At the MEAM (force field) level, Co1 Fe2 Mn1 (R3m, no. 160) (-0.5% (0001) biaxial strain) shows an energy relative to the unstrained structure of 0.562 meV per atom and a half-trace of the in-plane stress tensor (compression negative) of -1.544 GPa. At the SevenNet-0 (machine-learned potential) level, skutterudite IrSb3 (uniaxially strained by -2.4% along [111], zero transverse strain) shows an energy relative to the unstrained structure of 5.899 meV per atom and a tension-positive uniaxial stress of -3.088 GPa.